## Ga3AlPBi3 in Pmm2, orthorhombic
LDA results
remark: doubtful: it includes the strain energy of another functional's geometry
formation enthalpy: 0.00 eV atom⁻¹